[r2SCAN on HSE06 geometries] zinc-blende GaP [F-43m], Si on Ga's site next to a vacancy of Ga, charge +1, spin 3/2, about Cs symmetry, nucleus: P with 3 Ga at 2.35 to 2.36 Å, with the most spin (remark: the ground state is unsure; the isotropic part lacks core polarization): isotropic hfcc a(³¹P) = 134 MHz, ³¹P anisotropic hyperfine coupling constant b (A∥ = a + 2b) = 68.6 MHz